{"formula": "Ta2RhS6", "sg": "C2/m", "xc": "r²SCAN+rVV10", "colour CIELAB (L*)": 64, "colour CIELAB (a*)": -1, "colour CIELAB (b*)": 1, "colour CIELAB (C*)": 1}
{"formula": "MgPt5P", "sg": "P4/mmm", "xc": "r²SCAN", "colour CIELAB (L*)": 83, "colour CIELAB (a*)": 0.00, "colour CIELAB (b*)": -1, "colour CIELAB (C*)": 1}
{"formula": "MgZrGe", "sg": "Pnma", "xc": "r²SCAN", "colour CIELAB (L*)": 74, "colour CIELAB (a*)": 2, "colour CIELAB (b*)": -1, "colour CIELAB (C*)": 2}
{"formula": "Zr2AuGa", "sg": "P4/mmm", "xc": "r²SCAN", "colour CIELAB (L*)": 78, "colour CIELAB (a*)": -1, "colour CIELAB (b*)": 7, "colour CIELAB (C*)": 7}
{"formula": "LaYPdCu", "sg": "F-43m", "xc": "r²SCAN", "colour CIELAB (L*)": 73, "colour CIELAB (a*)": -5, "colour CIELAB (b*)": 10, "colour CIELAB (C*)": 11}
{"formula": "CuRuO4", "sg": "I41/a", "xc": "r²SCAN+U+rVV10", "colour CIELAB (L*)": 68, "colour CIELAB (a*)": -4, "colour CIELAB (b*)": 11, "colour CIELAB (C*)": 11}
{"formula": "LaOsGeSi", "sg": "P21/m", "xc": "r²SCAN", "colour CIELAB (L*)": 72, "colour CIELAB (a*)": -1, "colour CIELAB (b*)": 0.00, "colour CIELAB (C*)": 1}
{"formula": "ScHf2Zr", "sg": "Imm2", "xc": "r²SCAN", "colour CIELAB (L*)": 80, "colour CIELAB (a*)": -4, "colour CIELAB (b*)": 2, "colour CIELAB (C*)": 4}
{"formula": "HfTa5Mo4", "sg": "P4/mmm", "xc": "r²SCAN", "colour CIELAB (L*)": 78, "colour CIELAB (a*)": 0.00, "colour CIELAB (b*)": 2, "colour CIELAB (C*)": 2}
{"formula": "CuAu5", "sg": "Cmmm", "xc": "r²SCAN", "colour CIELAB (L*)": 81, "colour CIELAB (a*)": 6, "colour CIELAB (b*)": 13, "colour CIELAB (C*)": 14}
{"formula": "NbV2Al4", "sg": "I4/mmm", "xc": "r²SCAN", "colour CIELAB (L*)": 77, "colour CIELAB (a*)": -3, "colour CIELAB (b*)": 3, "colour CIELAB (C*)": 4}
{"formula": "CaMg4", "sg": "I4/m", "xc": "r²SCAN", "colour CIELAB (L*)": 93, "colour CIELAB (a*)": 0.00, "colour CIELAB (b*)": 2, "colour CIELAB (C*)": 2}
{"formula": "NbNi8", "sg": "I4/mmm", "xc": "r²SCAN", "colour CIELAB (L*)": 85, "colour CIELAB (a*)": 1, "colour CIELAB (b*)": -1, "colour CIELAB (C*)": 1}
{"formula": "FeCo5", "sg": "P-62m", "xc": "r²SCAN", "colour CIELAB (L*)": 84, "colour CIELAB (a*)": -1, "colour CIELAB (b*)": -2, "colour CIELAB (C*)": 3}
{"formula": "LaInGe2", "sg": "P4/mmm", "xc": "r²SCAN", "colour CIELAB (L*)": 87, "colour CIELAB (a*)": 1, "colour CIELAB (b*)": 6, "colour CIELAB (C*)": 6}
{"formula": "ScMg2Pd5", "sg": "I4/mmm", "xc": "r²SCAN", "colour CIELAB (L*)": 80, "colour CIELAB (a*)": -3, "colour CIELAB (b*)": -5, "colour CIELAB (C*)": 5}
{"formula": "Y4PS2", "sg": "C2/m", "xc": "r²SCAN", "colour CIELAB (L*)": 65, "colour CIELAB (a*)": 3, "colour CIELAB (b*)": 8, "colour CIELAB (C*)": 9}
{"formula": "RhPtAuIn", "sg": "Pmmm", "xc": "r²SCAN", "colour CIELAB (L*)": 80, "colour CIELAB (a*)": 1, "colour CIELAB (b*)": 5, "colour CIELAB (C*)": 5}
{"formula": "Ca2IrPdSn4", "sg": "Amm2", "xc": "r²SCAN", "colour CIELAB (L*)": 75, "colour CIELAB (a*)": 2, "colour CIELAB (b*)": 0.00, "colour CIELAB (C*)": 2}
{"formula": "YIrB4", "sg": "I4/mmm", "xc": "r²SCAN", "colour CIELAB (L*)": 72, "colour CIELAB (a*)": -1, "colour CIELAB (b*)": -1, "colour CIELAB (C*)": 1}
{"formula": "MgAg6Zn", "sg": "P-6m2", "xc": "r²SCAN", "colour CIELAB (L*)": 96, "colour CIELAB (a*)": -1, "colour CIELAB (b*)": 7, "colour CIELAB (C*)": 7}
{"formula": "Pd3Pt4Sb", "sg": "I4/mmm", "xc": "r²SCAN", "colour CIELAB (L*)": 84, "colour CIELAB (a*)": 2, "colour CIELAB (b*)": 2, "colour CIELAB (C*)": 3}
{"formula": "CuAsSe2", "sg": "Cm", "xc": "r²SCAN+rVV10", "colour CIELAB (L*)": 67, "colour CIELAB (a*)": 2, "colour CIELAB (b*)": -3, "colour CIELAB (C*)": 3}
{"formula": "ordered Ti2Ga2.5Al0.5", "sg": "P4/m", "xc": "r²SCAN", "colour CIELAB (L*)": 76, "colour CIELAB (a*)": 1, "colour CIELAB (b*)": 1, "colour CIELAB (C*)": 2}
{"formula": "NiRh", "sg": "C2/m", "xc": "r²SCAN", "colour CIELAB (L*)": 88, "colour CIELAB (a*)": 2, "colour CIELAB (b*)": 0.00, "colour CIELAB (C*)": 2}
{"formula": "Y2PdGa10", "sg": "I4/mmm", "xc": "r²SCAN", "colour CIELAB (L*)": 84, "colour CIELAB (a*)": -1, "colour CIELAB (b*)": 1, "colour CIELAB (C*)": 1}
{"formula": "PdAu4Zn5", "sg": "P4/mmm", "xc": "r²SCAN", "colour CIELAB (L*)": 86, "colour CIELAB (a*)": 8, "colour CIELAB (b*)": 7, "colour CIELAB (C*)": 10}
{"formula": "CaMg5Rh2", "sg": "Immm", "xc": "r²SCAN", "colour CIELAB (L*)": 83, "colour CIELAB (a*)": 2, "colour CIELAB (b*)": 9, "colour CIELAB (C*)": 9}
{"formula": "rhombohedral CuTi2S4", "xc": "r²SCAN", "colour CIELAB (L*)": 68, "colour CIELAB (a*)": -1, "colour CIELAB (b*)": 5, "colour CIELAB (C*)": 5}
{"formula": "In2MoTeO8", "sg": "Cmmm", "xc": "r²SCAN", "colour CIELAB (L*)": 54, "colour CIELAB (a*)": 14, "colour CIELAB (b*)": 17, "colour CIELAB (C*)": 22}
{"formula": "Sc4Ru5In", "sg": "P4/mmm", "xc": "r²SCAN", "colour CIELAB (L*)": 68, "colour CIELAB (a*)": -2, "colour CIELAB (b*)": -4, "colour CIELAB (C*)": 5}
{"formula": "Au3Zn2", "sg": "Fdd2", "xc": "r²SCAN", "colour CIELAB (L*)": 87, "colour CIELAB (a*)": -1, "colour CIELAB (b*)": 1, "colour CIELAB (C*)": 1}